Ag2SiSe3 in C2/c
functional: PBEsol
E_form: -0.13 eV atom⁻¹

LaZnSn2 in P4/nmm
functional: SevenNet-0 (machine-learned potential)
E_form: -0.56 eV atom⁻¹

Zn3CdO2S2 in C2
functional: SevenNet-0 (machine-learned potential)
E_form: -1.00 eV atom⁻¹

PbHfO3 in R3c
functional: r2SCAN
E_form: -2.76 eV atom⁻¹

NdNi4Ag in F-43m
functional: OFR2
E_form: -0.20 eV atom⁻¹

Ta2Mo2Se5Te3 in P3m1
functional: r²SCAN+rVV10
E_form: -0.62 eV atom⁻¹

Ta2Co in I4/mcm
functional: LDA
remark: doubtful: it includes the strain energy of another functional's geometry
E_form: -0.28 eV atom⁻¹

CdAg5 in P4/mmm
functional: rSCAN
remark: doubtful: it includes the strain energy of another functional's geometry
E_form: -0.02 eV atom⁻¹

Zn2SiO4 in I-42m
functional: PBEsol
E_form: -2.09 eV atom⁻¹
experiment: Zn2SiO4 (willemite, R-3): formation enthalpy = -379.8 kcal/mol (298 K)

Ti4Cu in I4/m
functional: r²SCAN+rVV10
E_form: 0.01 eV atom⁻¹

Ag8CuNi in Cmmm
functional: r2SCAN
E_form: 0.09 eV atom⁻¹

Cs3Bi3Te2SSe3 in Cm
functional: r²SCAN+D3(BJ)-ATM
remark: doubtful: it includes the strain energy of another functional's geometry
E_form: -0.85 eV atom⁻¹

Rh2In2Sn in P-3m1
functional: r2SCAN
E_form: -0.48 eV atom⁻¹

Nb3SeO8 in C2/m
functional: HSE06+D3(BJ)
E_form: -1.71 eV atom⁻¹

LaIrGa3 in I4mm
functional: mBEEF
E_form: -0.76 eV atom⁻¹

Rb2Li2OBr2 in I4/mmm
functional: HSE06
E_form: -1.57 eV atom⁻¹

YWO4 in C2/c
functional: HSE06
remark: doubtful: a missing or small moment may come from starting with too little spin, or none
E_form: -2.71 eV atom⁻¹

V4SiGe3 in R3
functional: PBEsol
E_form: -0.38 eV atom⁻¹

FrRuF6 in R-3
functional: MS-PBEl
E_form: -2.07 eV atom⁻¹

Ti3MoS2Se6 in Pmm2
functional: rVV10
E_form: -0.92 eV atom⁻¹

Hf3Ru2Pt in P4/mmm
functional: r2SCAN
E_form: -0.88 eV atom⁻¹

Ge2Bi2S5 in P-3m1
functional: rVV10
E_form: -0.44 eV atom⁻¹

V2CP MAX phase
functional: r2SCAN
E_form: -0.81 eV atom⁻¹

FrLuTe2 in P63/mmc
functional: optB86b-vdW
E_form: -1.32 eV atom⁻¹